tetragonal strontium titanate, point defect Ir_Ti, charge 0, spin 1/2, about C1 symmetry, nucleus: Ir with 6 O at 1.95 to 2.01 Å, part of the defect and with the most spin by DD-PBE0 on HSE06 geometries (remark: transition-metal guests' couplings missed their lab check; much of the isotropic part may be the PAW potential's error; the PAW potential made test molecules' isotropic parts too large; some of the distortion may be the host's own; the orbital term is left out, and may be large; the isotropic part lacks core polarization) → isotropic ¹⁹³Ir hyperfine coupling a -78.3 MHz